| Compound | Space group | Case | Functional | Remark | Result |
|---|---|---|---|---|---|
| Mo4SSe3Te4 | Cm | +1.2% shear, axes [010] and [100] | rev-vdW-DF2 | - | hole mass (harmonic mean over directions) 1.821 m_e; energy relative to the unstrained cell 0.194 meV/atom; shear stress 0.229 GPa |
| CsKCa2As2 | P4mm | - | LDA+SOC | - | hole mass (harmonic mean over directions) 0.642 m_e; shear modulus (Hill average) 9.20 GPa; Young's modulus (Hill average) 24.63 GPa; elastic constant C11 50.04 GPa; elastic constant C12 7.74 GPa |
| Cs2RbLaF6 | Fm-3m | - | hybrid DFT (HSE06) | doubtful | hole mass (harmonic mean over directions) 1.916 m_e |
| carbon dioxide (CO2) | Pnma | at 1.5 GPa | r2SCAN+D3(BJ) | - | hole mass (harmonic mean over directions) 3.296 m_e |
| BaTiV2O8 | P-3m1 | - | WC | doubtful | hole mass (harmonic mean over directions) 2.109 m_e |
| wolframite-type magnesium tungstate | - | - | SCAN | doubtful | hole mass (harmonic mean over directions) 3.798 m_e |
| InAl2BP4 | Cm | - | DFT (PBEsol) | - | hole mass (harmonic mean over directions) 0.368 m_e |
| Zr3Pt2NiGe3 | P3m1 | (11-20) in-plane biaxial strain of -1% | DFT (r2SCAN) | - | hole mass (harmonic mean over directions) 0.477 m_e; energy relative to the unstrained cell 3.223 meV/atom; mean in-plane stress, positive in tension -2.811 GPa |
| NaHg2GaS4 | I-42m | +2.25% biaxial strain in the (001) plane | revTPSS | - | hole mass (harmonic mean over directions) 0.333 m_e; energy relative to the unstrained cell 2.476 meV/atom; mean in-plane stress, positive in tension 0.710 GPa |
| Mg2ScSbO6 | R3 | - | LAK | - | hole mass (harmonic mean over directions) 2.683 m_e |
| Rb4Te3Se | Pm | - | DFT (r2SCAN) | - | hole mass (harmonic mean over directions) 0.679 m_e |
| Al7As4Sb3 | R3 | under uniaxial strain of +0.8% in the [0001] direction | DFT (LDA) | - | hole mass (harmonic mean over directions) 0.210 m_e |